formula & case & theory & conduction band minimum below the vacuum level [eV] \\
\hline
MgZn2O3 & (010) film, about 15 Å thick ({110} on the underlying cubic axes) & HSE06 & 3.92 \\